Q: What does DFT (PBEsol) give for SrYAgSSe$_2$ [Cmcm]?
A: The bulk elastic modulus is 56 GPa.

Task: estimate the r2SCAN+D3(BJ)+SOC result for the (110) facet of Ta$_5$Rh$_4$Pt [P4/mmm] (film thickness 8.0 Å).
Answer: density of states within about 0.2 eV of the Fermi energy 0.900 states/eV per atom

Q: What does rSCAN give for ScZr$_9$In$_2$ [P4/mmm]?
A: The density of states within about 0.4 eV of the Fermi energy is 1.059 states/eV per atom.

Task: estimate the WC result for Ag7AuCuSn2 [Cm] (remark: doubtful: it includes the strain energy of another functional's geometry).
Answer: mixing energy relative to Au$_8$CuSn$_2$ and Ag$_8$CuSn$_2$ in the C2/m structure -11.44 meV atom⁻¹

Q: What does DFT (r2SCAN) give for a Nb atom occupying a Ta lattice site (site 1 of 2) in Ta$_3$PbS$_6$ [P6$_3$/mcm] (1 of 12 replaced)?
A: The a-axis lattice constant is 5.809 Å, the c lattice constant is 14.94 Å, the average distance from the dopant site to its 6 nearest neighbors is 2.505 Å and the change in cell volume per atom is 0.027 %.

Q: What does HISS give for Sc$_2$Mn$_2$SiGe [Pmn2$_1$] (remark: not the ground state)?
A: The net magnetic moment μ is 1.29 μB/atom.

Task: estimate the DFT (r2SCAN) result for TiVGe [P4/nmm].
Answer: V/N 15.0 A^3/atom

Task: estimate the r2SCAN+D3(BJ) result for LiCdPSe$_4$ [I-4].
Answer: electron effective mass m* 1.11 mₑ